First-principles data

| compound | symmetry | theory | result |
|---|---|---|---|
| O6 Ra2 Te1 Zn1 | Fm-3m | r²SCAN | formation energy -2.10 eV/atom |
| alpha-copper(II) orthovanadate | P-1 | r2SCAN+U | magnetic moment 0.00 μB/atom |
| Ga1 Ge10 In3 N16 | P1 | r²SCAN | magnetic moment 0.00 μB/atom |
| N6 Ti3 V2(001) surface | P21/m | r²SCAN | surface energy 0.04 J/m2 |